DFT results

compound & symmetry & method & V/N [Å³ per atom] \\
\hline
YAg5 & F-43m & HSE06 & 19.9 \\